compound & system & method & remark & harmonic wavenumber [cm-1] \\
\hline
SiO₂(101) (α-cristobalite, 4.9 single silanols/nm²) & band of the O-H stretch of hydrogen-bonded OH bonded to Mo and Si (one mode per cell) at the reacting site after the step Mo(CO)6 → Mo(CO)5* + CO, slab model with a cell area of 1.6 nm² & PBEsol & such values missed their lab check in r2SCAN+rVV10; the product may have lower forms & 3267 \\